Simulation summary

compound & space group & functional & net magnetization [μ_B/atom] \\
\hline
tetragonal TiAgLaO$_{4}$ & P4/nmm & DFT (r2SCAN) & 0.0 \\
monoclinic Ti$_{5}$Mg$_{2}$N$_{8}$ & C2/m & DFT (r2SCAN) & 0.0 \\